First-principles data

Fe8Hf3In2Zr3 in Cm | TM (remark: doubtful: it includes the strain energy of another functional's geometry) | enthalpy of mixing ΔH_mix from the R-3m end members Hf3Fe4In and Zr3Fe4In -6.253 meV atom⁻¹